Computed values

LiCrGe2O6 (space group P2_1/c, monoclinic) | rVV10 | formation energy -1.93 eV/atom
α-As2Te3 (space group C2/m) | revPBE (remark: it relaxed far from the starting structure) | formation energy -0.01 eV/atom; vs lab value: formation enthalpy = -9 kcal/mol (298 K)
Ba2YCu4O8 (space group Cmmm) | LDA | formation energy -1.98 eV/atom
sulvanite copper niobium sulfide | HSE06 | formation energy -0.74 eV/atom